| Crystal | Space group | System | Method | Result |
|---|---|---|---|---|
| hexagonal NbWTe₄ | P-6m2 | neutral W-on-Te antisite (next to 3 W), 24-atom cell | r²SCAN+rVV10 | density of states within about 0.4 eV of the Fermi level 0.548 states/eV per atom |
| alpha-pentatantalum trisilicide | - | Ge at the Si position (9-fold site), 16.7% Ge | GGA-PBEsol | density of states within about 0.4 eV of the Fermi level 0.379 states/eV per atom |
| NbMoCN | P3m1 | - | WC | density of states within about 0.4 eV of the Fermi level 0.328 states/eV per atom |
| Fe$_{3}$Ge$_{2}$ | P-6m2 | - | r²SCAN | density of states within about 0.4 eV of the Fermi level 0.529 states/eV per atom; spin polarisation near the Fermi level -33.14 %; largest spin moment on one atom 2.547 μB |